In₄Sb₃N [No. 215]; DFT-r2SCAN; bulk modulus B 54 GPa
La₃Mg₇In₄ [No. 71]; r2SCAN+rVV10; magnetic moment 0.00 Bohr magnetons per atom
ZrOSe [No. 198]; DFT-HSE06; calculated band gap E_g 2.94 eV
HfSiSe [P4/nmm], (001) surface; r2SCAN+rVV10; surface energy γ 0.36 J m-2
TiV₂O₆ [No. 8]; DFT-HSE06; calculated band gap E_g 2.57 eV
MgHfO₃ [No. 161]; DFT-HSE06; enthalpy of formation -3.27 eV per atom
Cs₃HTe₂(001) [No. 14]; r2SCAN+rVV10; surface energy γ 0.24 J m-2
NaTbP2S6 [P-1]; DFT-HSE06 (remark: 4f levels left out); calculated direct band gap 3.61 eV; calculated band-gap energy (incl. SOC) 3.56 eV
ScTeBr [No. 59], H at an interstitial site; the study of a defect in HSE06 (in r2SCAN+rVV10's lattice); H⁺ interstitial formation energy at the valence band edge with respect to gas-phase H₂ (HSE06 hybrid functional) 1.24 eV
SrPt₅Si₂(110) [No. 71]; DFT-r2SCAN; surface energy γ 1.20 J m-2
double perovskite La₂MgGeO₆(11-20); band alignment (HSE06, as a correction to r2SCAN); ΔE_c relative to GaN (HSE06) 1.92 eV; HSE06 hole injection barrier from GaN 1.00 eV; HSE06 limiting barrier height from GaN at the most stable surface 1.00 eV
HfSn₁₅O₃₂ [No. 69]; B3LYP; magnetic moment 0.00 Bohr magnetons per atom